When Y6PS5 (space group No. 12) is calculated with r²SCAN, the single-crystal elastic constant C11 is 163 GPa, the single-crystal elastic constant C12 is 51.8 GPa, the single-crystal elastic constant C13 is 71.5 GPa, the single-crystal elastic constant C22 is 161 GPa, the single-crystal elastic constant C23 is 72.2 GPa and the single-crystal elastic constant C33 is 139 GPa. When MgPd6Pt2 (space group No. 136) is calculated with r²SCAN, the real part ε1 of the complex permittivity for 633 nm light is -15 and the imaginary part of the dielectric function at 633 nm is 19. We ran r²SCAN on MgRuSb (space group No. 129) (remark: metallic, and in good metals electrons carry most of the heat) and found that its B/G ratio is 2.24, its longitudinal acoustic velocity is 4.70 km s⁻¹, its shear-wave speed cs is 2.49 km s⁻¹, its average acoustic velocity is 2.78 km s⁻¹, its θD is 307 K and its minimum lattice thermal conductivity is 0.74 W/m·K. When MgCuAl (space group No. 69) is calculated with r²SCAN, the 3d-projected electron count per Cu site in the occupied bands is 9.8, the band center ε_3d − EF of occupied Cu states is -3.95 eV, the 3p-projected electron count per Al site in the occupied bands is 2.9 and the band center ε_3p − EF of occupied Al states is -3.49 eV.